First-principles data

compound, symmetry, functional, result
SrRhPdSn2, No. 129, r2SCAN, average Bader volume of Sr 19.2 Å3; average Bader volume of Rh 24.9 Å3; average Bader volume of Pd 23.1 Å3; average Bader volume of Sn 23.3 Å3
Y5Sn2Si2, No. 64, r2SCAN, average Bader volume of Y 17.4 Å3; average Bader volume of Sn 41.8 Å3; average Bader volume of Si 32.1 Å3
Ba7Tl3O2, No. 65, r2SCAN, average Bader volume of Ba 30.2 Å3; average Bader volume of Tl 51.7 Å3; average Bader volume of O 16.6 Å3
Ca3MgAg4, P4/mmm, r2SCAN, average Bader volume of Ca 14.6 Å3; average Bader volume of Mg 8.4 Å3; average Bader volume of Ag 33.6 Å3
AgNi(CO3)2, No. 15, r2SCAN+U, average Bader volume of Ag 15.1 Å3; average Bader volume of Ni 9.8 Å3; average Bader volume of C 3.0 Å3; average Bader volume of O 12.4 Å3
Mg2Pd5InSi2, P4/mbm, r2SCAN, average Bader volume of Mg 6.2 Å3; average Bader volume of Pd 21.3 Å3; average Bader volume of In 17.4 Å3; average Bader volume of Si 13.1 Å3
ZrRhZn4, No. 216, r2SCAN, average Bader volume of Zr 14.3 Å3; average Bader volume of Rh 20.0 Å3; average Bader volume of Zn 13.4 Å3
Sr2IrCuN, No. 123, r2SCAN, average Bader volume of Sr 19.0 Å3; average Bader volume of Ir 28.4 Å3; average Bader volume of Cu 29.9 Å3; average Bader volume of N 12.2 Å3
Y2ZnGa, Fm-3m, r2SCAN, average Bader volume of Y 17.4 Å3; average Bader volume of Zn 25.7 Å3; average Bader volume of Ga 29.9 Å3
RuPdGa2, No. 123, r2SCAN, average Bader volume of Ru 16.7 Å3; average Bader volume of Pd 16.1 Å3; average Bader volume of Ga 11.3 Å3
Y4PdAg2Ga, No. 166, r2SCAN, average Bader volume of Y 16.7 Å3; average Bader volume of Pd 30.5 Å3; average Bader volume of Ag 28.4 Å3; average Bader volume of Ga 29.3 Å3
C18H20O, P-1, r2SCAN+rVV10, average Bader volume of C 10.3 Å3; average Bader volume of H 6.5 Å3; average Bader volume of O 13.7 Å3
C8H14Cl4CuN4S2, No. 2, r2SCAN+rVV10, average Bader volume of Cu 12.9 Å3; average Bader volume of C 9.5 Å3; average Bader volume of N 15.0 Å3; average Bader volume of H 4.9 Å3; average Bader volume of S 25.2 Å3; average Bader volume of Cl 31.8 Å3
Y5RuRh2, No. 55, r2SCAN, average Bader volume of Y 17.4 Å3; average Bader volume of Ru 35.4 Å3; average Bader volume of Rh 34.2 Å3
Hf6NbRh5, No. 71, r2SCAN, average Bader volume of Hf 13.8 Å3; average Bader volume of Nb 19.2 Å3; average Bader volume of Rh 21.4 Å3
MgNiAs2O7, No. 14, r2SCAN+U, average Bader volume of Mg 4.9 Å3; average Bader volume of Ni 10.2 Å3; average Bader volume of As 7.4 Å3; average Bader volume of O 14.7 Å3
Zr2MnZn6, No. 164, r2SCAN, average Bader volume of Zr 16.1 Å3; average Bader volume of Mn 14.3 Å3; average Bader volume of Zn 16.3 Å3
Pd4AuSe8, No. 216, r2SCAN, average Bader volume of Au 27.2 Å3; average Bader volume of Pd 15.8 Å3; average Bader volume of Se 25.8 Å3
Zr2AgAl, No. 47, r2SCAN, average Bader volume of Zr 17.1 Å3; average Bader volume of Ag 23.9 Å3; average Bader volume of Al 19.9 Å3
ordered Sr0.5Ca1.5Sn, No. 26, r2SCAN, average Bader volume of Sr 23.3 Å3; average Bader volume of Ca 17.3 Å3; average Bader volume of Sn 63.0 Å3
LaIrZn2, Cmcm, r2SCAN, average Bader volume of La 21.8 Å3; average Bader volume of Ir 24.0 Å3; average Bader volume of Zn 16.7 Å3
Dy5Sb3, No. 193, r2SCAN+rVV10, average Bader volume of Dy 21.1 Å3; average Bader volume of Sb 36.4 Å3
K3NaU3S8, No. 166, r2SCAN+rVV10, average Bader volume of K 21.7 Å3; average Bader volume of Na 9.0 Å3; average Bader volume of U 19.8 Å3; average Bader volume of S 34.1 Å3
TmPtGa, No. 62, r2SCAN, average Bader volume of Tm 14.8 Å3; average Bader volume of Pt 26.0 Å3; average Bader volume of Ga 15.4 Å3
Hf2Mn, No. 164, r2SCAN, average Bader volume of Hf 19.1 Å3; average Bader volume of Mn 20.1 Å3
NpSi, Cmcm, r2SCAN, average Bader volume of Np 23.4 Å3; average Bader volume of Si 21.5 Å3
Sr3MnN3, No. 176, r2SCAN, average Bader volume of Sr 19.7 Å3; average Bader volume of Mn 14.9 Å3; average Bader volume of N 18.6 Å3
Ti3Mo2Ir, No. 65, r2SCAN, average Bader volume of Ti 9.8 Å3; average Bader volume of Mo 19.8 Å3; average Bader volume of Ir 22.9 Å3
Mg3HfPt12, No. 123, r2SCAN, average Bader volume of Mg 4.9 Å3; average Bader volume of Hf 11.1 Å3; average Bader volume of Pt 18.3 Å3
PtTe5, No. 10, r2SCAN+rVV10, average Bader volume of Pt 21.3 Å3; average Bader volume of Te 30.7 Å3
CaAu4Al3, No. 123, r2SCAN, average Bader volume of Ca 14.4 Å3; average Bader volume of Au 27.6 Å3; average Bader volume of Al 10.7 Å3
CmO2, No. 225, r2SCAN, mean Bader volume per curium atom 15.0 Å3; average Bader volume of O 12.4 Å3